Simulation summary

At the DFT-r2SCAN level, Ta solutes at the symmetric Σ3 (111)[1-10] tilt boundary in bcc W (sitting substitutionally on W positions, solute excess counted as 2.87 solute atoms per nm²) shows a nearest-neighbor Ta-W distance (shortest) of 2.89 Å, a Ta solute Bader net charge of 1.00 e and an expansion normal to the boundary relative to the clean boundary of 0.06 Å.